Computed values

[EAM (force field)] Mg2PdAu6 in C2/m, (010) surface, 5.9 Å film: surface energy γ = 0.9 J/m^2
[LDA] TaW2Mo8 in C2/m, (110) surface, 8.3 Å film: electron work function = 4.4 eV
[r2SCAN+SOC] Hf3GaC2 in P63/mmc, neutral N interstitial, 36-atom cell: electronic density of states near the Fermi level (within about 0.4 eV) = 0.235 states/eV per atom
[HSE06] As3 Sb1 Sn2 Zn2 in C2, Cd substitutional on Zn (CdZn), 1-in-8 replacement: calculated largest eigenvalue gap in the neighborhood of the Fermi level = 0.436 eV, calculated gap between the highest occupied and lowest unoccupied levels = 0.436 eV